DFT results

At the DFT-r2SCAN level, Zn3V2O8 in Cmce (+2.4% biaxial strain in the (100) plane) shows a distance from oxygen to the furthest atom in its first coordination sphere of 2.209 angstrom and an out-of-plane strain normal to (100) of -2.208 %.

According to DFT-PBEsol, monoclinic Li2CO3 (biaxially strained by +1.6% in the (001) plane) has a distance from oxygen to the furthest atom in its first coordination sphere of 1.303 angstrom and an out-of-plane strain normal to (001) of -2.716 %.